Compound	System	Method	Remark	Result
polar orthorhombic Hf0.5Zr0.5O2(111) thin film (space group Pca2_1) with rhodium (111) top and bottom electrodes shorted together	6 cation planes thick, ordered alloy, fcc Rh strained to fit the film, abrupt single-domain model, polarization counted from cubic fluorite, with 1/2 O removed and 1/2 F added for each outermost cation at its top interface, polarized away from the top interface	r2SCAN+rVV10	the same calculation in HSE06 missed its lab check	electron injection barrier at the electrode from which the polarization points away 1.75 eV; electron Schottky barrier height with polarization pointing toward the interface 2.18 eV; p-type SBH (polarization away from the interface) 2.81 eV; φBp at the interface where P points from the film into the electrode 2.38 eV
a-InZnO (In:Zn = 1:1)	Zn atom (bonded to 3 O; 3.58 Å from the defect) at an O vacancy holding one H (charge +1; as H on metal; the missing O was bonded to 1 In and 2 Zn; nearest metals Zn at 1.8 Å, In at 2.1 Å, Zn at 2.4 Å, Zn at 3.4 Å and Zn at 3.5 Å)	LAK on r2SCAN geometries	such values missed their lab check; a learned potential made the glass; the structure isn't a minimum in HSE06	C_Q (e²qQ/h) of ⁶⁷Zn 51.5 MHz